Computed values

formula	symmetry	method	result
monoclinic NaTlBeCl4 (sodium thallium beryllium chloride)	P21/m, No. 11	r2SCAN+rVV10	hole mass (normal to the ab plane) 0.76 m_e; hole mass (along b) 1.5 m_e; hole mass (along a) 1.6 m_e
hexagonal SrFe3Cr9O19 (strontium iron chromium oxide)	P63/mmc, No. 194	HSE06	sizes of the largest moments within atomic spheres (Fe) 3.83 μB; sizes of the largest moments within atomic spheres (Cr) 2.44 μB; sizes of the largest moments within atomic spheres (O) 0.16 μB
tetragonal Ag-Au-In compound Ag2AuIn	I-4m2, No. 119	r²SCAN	mean Bader basin volume (Ag) 17.4 Å³; mean Bader basin volume (Au) 21.4 Å³; mean Bader basin volume (In) 17.2 Å³
trigonal BaInVF6 (barium indium vanadium fluoride)	P3m1, No. 156	r2SCAN+U	gap slope with pressure -5.3 meV/GPa; theoretical gap slope with log volume 0.24 eV; theoretical least direct gap slope with log volume 0.41 eV; log moment slope with log volume 0.01; hydrostatic bulk modulus 44.8 GPa